LiAu2Ga2 (P-3m1) / r2SCAN+rVV10 / ρ$_{calc}$: 10.45 g/cm^3 / E$_{compound}$ − E$_{competing}$ phases: -7 meV/atom / cohesive energy: 3.44 eV per atom / total density of states (TDOS) at E$_{F}$: 0.21 per eV per atom
orthorhombic InS / Boltzmann equation in r2SCAN+rVV10 / r2SCAN BTE coherent share of κ$_{lat}$ at 300 K: 1.69 % / r2SCAN Boltzmann-transport lattice thermal conductivity anisotropy (highest/lowest direction) at 300 K: 2.36 / κ$_{lat}$ along the lowest-conductivity axis (T = 300 K, BTE, r²SCAN): 3.57 W m⁻¹ K⁻¹ / mean relative phonon linewidth at 300 K (BTE, r2SCAN): 1.90 % / average lattice thermal conductivity at 300 K from the Boltzmann transport equation with r2SCAN: 5.94 W m⁻¹ K⁻¹ / average lattice thermal conductivity at 300 K for a grain size of 20 nm (r2SCAN+rVV10): 1.8 W m⁻¹ K⁻¹
Pt$_{2}$Te$_{2}$Se (R$\bar{3}$m, no. 166) / r2SCAN / average volume per atom: 24.2 Å³ per atom
Na$_{2}$Ni$_{3}$O$_{5}$ (P$\bar{1}$, no. 2), temperature: 300, mass of: Na, mass: 92.0 / Boltzmann equation in r2SCAN+U, with Na's mass set to 92 (remark: without scattering by spins) / b-axis κ$_{L}$ at 300 K (r2SCAN+U, phonon BTE, one element's mass altered): 6.97 W m⁻¹ K⁻¹ / c-axis lattice thermal conductivity at 300 K from the Boltzmann transport equation in r2SCAN+U with the atomic mass of one element modified: 6.16 W m⁻¹ K⁻¹
K$_{2}$MgGeTe$_{4}$ (I$\bar{4}$2m, no. 121) / DD-r2SCANH with spin-orbit coupling / energy by which the lowest direct gap exceeds the band gap with the DD-r2SCANH functional: 0.22 eV
Na$_{3}$InO$_{3}$ (P$\bar{1}$, no. 2) / r2SCAN / optical dielectric constant: 3.07 / frequency of the softest optical mode at the Brillouin-zone center: 78 1/cm / frequency of the highest optical mode at the Γ point (LO–TO splitting included): 638 1/cm / ω$_{min}$ of the polar optical modes: 89 1/cm / birefringence in the static limit: 0.88
Rh$_{3}$ZnAl$_{2}$(102) surface (P4/mmm, no. 123) / r2SCAN / specific surface energy: 2.35 J m⁻²
Ti$_{3}$GaO (Pm$\bar{3}$m, no. 221) / PBEsol / ρ$_{calc}$: 5.71 g/cm^3 / E$_{compound}$ − E$_{competing}$ phases: 111 meV/atom / total density of states (TDOS) at E$_{F}$: 1.27 per eV per atom
ZnCo$_{2}$S$_{4}$ (Fd$\bar{3}$m, no. 227) / r2SCAN / magnetic moment per atom: 0.00 μB/atom
wurtzite InP (P63mc), (10-13) surface / r2SCAN+rVV10 / specific surface energy: 0.93 J m⁻² [experimental value: InP (F-43m): surface energy = 0.86 J/m² ((110) face, fracture surface energy)]
Y$_{6}$TeO$_{12}$ (R$\bar{3}$, no. 148) / r2SCAN / r2SCAN Boltzmann-transport lattice thermal conductivity κ$_{l}$ along the best-conducting direction at 300 K: 7.58 W m⁻¹ K⁻¹
zircon-type LuAsO$_{4}$ / r2SCAN / lattice thermal conductivity κ$_{a}$ at 300 K from r2SCAN BTE calculations: 9.76 W m⁻¹ K⁻¹ / lattice thermal conductivity along the b axis at 300 K (BTE, r2SCAN): 9.76 W m⁻¹ K⁻¹ / c-axis κ$_{lat}$ at 300 K from first-principles Boltzmann transport (r²SCAN): 12.43 W m⁻¹ K⁻¹ / phonon mean free path at 50% cumulative lattice thermal conductivity at 300 K (BTE, r2SCAN): 50.6 nm / average lattice thermal conductivity κ$_{L}$ at 300 K without isotope scattering (Boltzmann transport equation, r2SCAN): 10.66 W m⁻¹ K⁻¹ / relative weight of four-phonon processes in the scattering of heat-conducting phonons at 300 K (r2SCAN Boltzmann transport): 4.3 %